Computed values

crystal & method & remark & atomic adsorption energy with respect to the isolated atom (negative means binding) [eV] \\
\hline
single Mo adatom on Ru(0001) with 0.25 ML Au substituted into the top layer & RPBE & the same calculation in r2SCAN+rVV10 missed its lab check on metal adatoms; the added element's arrangement is assumed & -4.895 \\
one Mo adatom on Mo(110) with substitutional Pd at x = 0.25 in the first atomic layer & r2SCAN+rVV10 & this method missed its lab check on metal adatoms; the added element's arrangement is assumed & -4.821 \\
one adsorbed Co atom on an Au(111) substrate & PBEsol & the same calculation in r2SCAN+rVV10 missed its lab check on metal adatoms & -3.312 \\
a single Mo adatom on W(110) with Mn in a quarter of its top layer & r2SCAN+rVV10 & this method missed its lab check on metal adatoms; the added element's arrangement is assumed & -5.082 \\
a single Co adatom on bare Si(100), with buckled dimers (p(2×2)) & r2SCAN+rVV10 & this method missed its lab check on metal adatoms; the adatom is metastable, as it's lower once it enters or rearranges the surface; it lies within the top layers, so is no ordinary adatom & -3.888 \\
single W adatom on Cu(100) with 0.25 ML Al substituted into the top layer & r2SCAN+rVV10 & this method missed its lab check on metal adatoms; the adatom is metastable, as it's lower once it enters or rearranges the surface; functionals disagree on its spin; the added element's arrangement is assumed & -3.549 \\
a single Ru adatom on Ni(111) & RPBE & the same calculation in r2SCAN+rVV10 missed its lab check on metal adatoms & -3.971 \\
a single Ru adatom on Ir(111) under 1.5% of biaxial compression & RPBE & the same calculation in r2SCAN+rVV10 missed its lab check on metal adatoms & -4.182 \\
a single Mo adatom on two layers of pseudomorphic Ir on Rh(111) & r2SCAN+rVV10 & this method missed its lab check on metal adatoms; the program warned about an electronic state; the slab's magnetism may be an artefact; the added element's arrangement is assumed & -4.868 \\
a single W adatom on Pt(111) & r2SCAN+rVV10 & this method missed its lab check on metal adatoms; the program warned about an electronic state & -6.372 \\
single Ir atom adsorbed on the pristine β-Si3N4(0001) surface & PBEsol & the same calculation in r2SCAN+rVV10 missed its lab check on metal adatoms; the surface is metastable, as it has a lower form & -6.865 \\
Ni monomer on bare GaN(10-10) & HSE06+D3(BJ)//r2SCAN+rVV10 & the same calculation in r2SCAN+rVV10 missed its lab check on metal adatoms; functionals disagree on its spin & -2.474 \\
Ru monomer on bare ZrN(100) & rev-vdW-DF2 & the same calculation in r2SCAN+rVV10 missed its lab check on metal adatoms; the program warned about an electronic state & -4.991 \\
one adsorbed Cl atom on an Ti(0001) substrate & PBEsol & not checked against measurements; the program warned about an electronic state & -5.315 \\
single Mo adatom on Co(0001) with 0.25 ML Pt substituted into the top layer & RPBE & the same calculation in r2SCAN+rVV10 missed its lab check on metal adatoms; functionals disagree on its spin; the added element's arrangement is assumed & -3.475 \\
lone Rh adatom on TiN(111) with O filling all the sites that the next N layer would occupy & RPBE & the same calculation in r2SCAN+rVV10 missed its lab check on metal adatoms; an idealized termination & -1.593 \\